With MACE-MPA-0 (machine-learned potential), we obtain for HgZnSTe in P3m1 a Voigt–Reuss–Hill shear modulus of 17.00 GPa, a Young's modulus (Voigt–Reuss–Hill average) of 45.29 GPa, an elastic tensor component C<sub>11</sub> of 66.61 GPa, an elastic tensor component C<sub>12</sub> of 34.43 GPa, an elastic tensor component C<sub>13</sub> of 28.42 GPa and an elastic tensor component C<sub>33</sub> of 91.73 GPa.